Calculated properties

B4 Mg1 (Pnma), Ta_Mg defect, 1/8 substitution / r²SCAN / computed HOMO-LUMO energy gap ΔEHL: 0.000 eV
Co5Pt2 (C2/m) / MACE-MPA-0 (machine-learned potential) (remark: without LO-TO splitting) / highest Γ-point phonon frequency: 216 cm⁻¹
Mn1 Ni2 (I4_1/amd), (0 0 1)-oriented surface, 5.4 Å thick / HSE06 / D(E) averaged from about 0.2 eV below to about 0.2 eV above EF: 0.254 states/eV per atom / maximum local spin moment: 4.122 Bohr magnetons
Au4 Cu2 Ni1 (I4/mmm) / r²SCAN / cell length a: 5.615 Å / lattice constant c: 7.005 Å
Ag1 Cu3 Se8 Y4 (P3m1) / MACE-MPA-0 (machine-learned potential) / mean atomic volume: 24.5 Å3/atom
Hf1 N4 Ti7 Zn4 (P-3m1), intermediate pair / r²SCAN+SOC / D(E) averaged from about 0.4 eV below to about 0.4 eV above EF: 0.471 states/eV per atom
Ag1 Au2 Pd6 (C2/m) / EAM (force field) (remark: without LO-TO splitting) / highest Γ-point phonon frequency: 185 cm⁻¹
B2 Bi1 Hf3 (P6_3/mmc), V_B^× defect, supercell of 36 atoms / TM / D(E) averaged from about 0.4 eV below to about 0.4 eV above EF: 0.373 states/eV per atom
Y2Zn2In (P4/mbm), Sc substituting for Y, 1 in 12 / r²SCAN+D3(BJ) / D(E) averaged from about 0.4 eV below to about 0.4 eV above EF: 0.656 states/eV per atom
Fe3 Pd5 (P4/mmm), (1 1 0)-oriented surface, 9.6 Å thick / HSEsol (remark: doubtful: it includes the strain energy of another functional's geometry) / specific surface energy: 1.75 J/m2
Ba1 O14 Sr5 Ti4 (Cmmm) / SevenNet-0 (machine-learned potential) / formation energy: -3.12 eV per atom
Au2 Mg3 Zn2 (Cmmm), (1 1 0)-oriented surface, 11.9 Å thick / optPBE-vdW / computed energy band gap: 0.00 eV
Sc8SnSb5 (I-4), neutral Ar interstitial, 28-atom cell, from the pure elements / SevenNet-0 (machine-learned potential) / formation enthalpy: 2.00 eV
Cs1 S2 Sc1 (R3m), (11-20)-oriented surface, 17.2 Å thick / r²SCAN / ionization energy: 3.97 eV
Hf5Ti3C8 (Cm), B substituting for C (site 4 of 8), 1 in 24 / PBEsol / D(E) averaged from about 0.4 eV below to about 0.4 eV above EF: 0.175 states/eV per atom
As1 La2 Te1 (P4/mmm), (1 1 0)-oriented surface, 6.3 Å thick / HSE03 / D(E) averaged from about 0.2 eV below to about 0.2 eV above EF: 0.438 states/eV per atom
Mo3 Ta4 W2 (P-3m1) / r²SCAN+SOC / D(E) averaged from about 0.4 eV below to about 0.4 eV above EF: 0.613 states/eV per atom
Cd1 Cs2 Ge1 O3 S1 (P1) / PBEsol+D3(BJ) / computed energy band gap: 2.14 eV
chalcopyrite CuAlTe2, Ni_Cu defect, 1/8 substitution / r²SCAN (remark: doubtful: the run may have ended in a false, metastable or unconverged electronic or spin state) / maximum local spin moment: 0.722 Bohr magnetons
La4 O1 Sn2 (I4/mmm), (1 0 0)-oriented surface, 9.6 Å thick / PBEsol / E_vac − EF: 2.67 eV
Hf2 S3 Se3 V1 (Cm), two-dimensional crystal, 2-layer / rVV10 / D(E) averaged from about 0.2 eV below to about 0.2 eV above EF: 0.502 states/eV per atom / spin polarisation near the Fermi level: 88.55 % / maximum local spin moment: 1.131 Bohr magnetons
Cd1 Mg1 O6 Zn4 (Pm), V_O^× defect (site 6 of 6), relative to the pure elements, supercell of 24 atoms / r²SCAN / formation enthalpy: 3.46 eV
Nb3W3Mo2 (Immm) / r²SCAN / formation energy: -0.09 eV per atom
V5S4 (I4/m), C substituting for S, 1 in 12 / PBEsol / D(E) averaged from about 0.4 eV below to about 0.4 eV above EF: 0.617 states/eV per atom